Computed values

Rb2PdF3Cl (space group Amm2), neutral rubidium monovacancy (V_Rb), pure-element reservoirs, 28-atom supercell by OFR2 (remark: doubtful: it includes the strain energy of another functional's geometry) => defect formation energy 4.56 eV
SrCaGa4 (space group F-43m), neutral strontium monovacancy (V_Sr), pure-element reservoirs, 48-atom supercell by mBEEF (remark: doubtful: it includes the strain energy of another functional's geometry) => defect formation energy 1.21 eV
Mg14CuAl (space group P-6m2), neutral antisite aluminum on the magnesium sublattice (Al_Mg) (next to 2 Cu and 10 Mg), pure-element reservoirs, 48-atom supercell by MS0 (remark: doubtful: it includes the strain energy of another functional's geometry) => defect formation energy 0.02 eV
Zn4S3Te (space group R3m), neutral Zn vacancy (site 1 of 4), 32-atom cell, from the pure elements by PBEsol (remark: doubtful) => defect formation energy 2.04 eV
Ti5Ir3 (space group P63/mcm), neutral nitrogen in an interstitial position (N_i), pure-element reservoirs, 32-atom supercell by LDA (remark: doubtful: it includes the strain energy of another functional's geometry) => defect formation energy -4.18 eV
SrLa5In6 (space group Immm), neutral antisite lanthanum on the indium sublattice (La_In) (next to 6 In, 6 La and 2 Sr), pure-element reservoirs, 24-atom supercell by HSE06 (remark: doubtful: it includes the strain energy of another functional's geometry) => defect formation energy 1.50 eV
In3Ga3PSb5 (space group Pmm2), neutral indium monovacancy (V_In) (next to 4 Sb), pure-element reservoirs, 24-atom supercell by r²SCAN+SOC (remark: doubtful: it includes the strain energy of another functional's geometry) => defect formation energy 2.46 eV
SnGe12Si3 (space group P3m1), neutral germanium monovacancy (V_Ge) (site 11 of 12), pure-element reservoirs, 64-atom supercell by r²SCAN (remark: doubtful) => defect formation energy 2.63 eV